[PET-OMat-S (machine-learned potential)] BiCa₂Sb (R3m): bulk modulus = 32 GPa
[SevenNet-0 (machine-learned potential)] MgNi5P2 (Immm): bulk modulus = 157 GPa
[GGA-PBEsol] Mg₈SeTe₇ (Pmm2): bulk modulus = 37 GPa
[GGA-PBEsol] SrMg6Al2 (P4/mmm): bulk modulus = 40 GPa
[PET-OMat-S (machine-learned potential)] AlBaGa₆InSr (Imm2): bulk modulus = 45 GPa
[PET-OMat-S (machine-learned potential)] Zr3Ti5Si4 (Pm): bulk modulus = 130 GPa
[PET-OMAD-S (machine-learned potential)] Ag5Se2S (Imm2): bulk modulus = 47 GPa
[MACE-MPA-0 (machine-learned potential)] NaGaTe2 (I-42d): bulk modulus = 20 GPa
[MACE-MPA-0+D3(BJ) (machine-learned potential)] As₂Ga₂In₆PSb₅ (Cm): bulk modulus = 50 GPa
[SevenNet-0 (machine-learned potential)] Ti8FeCoRh2 (I4/mmm): bulk modulus = 169 GPa
[PET-OMAD-S (machine-learned potential)] Cd₂MgS₂Te₂Zn (Cmm2): bulk modulus = 49 GPa
[PET-OMat-S (machine-learned potential)] Nb₂TiZn₆ (P6/mmm): bulk modulus = 118 GPa